First-principles data

FKMoNiO4 in C2/c by DFT (r2SCAN) => calculated E_gap 2.52 eV
Cr5MnN3 in Cm by DFT (r2SCAN) => largest atom-resolved magnetic moment 3.09 μB, volume magnetization μ_0M 0.00 T, magnitude of the spin polarization at the Fermi level 0.00 %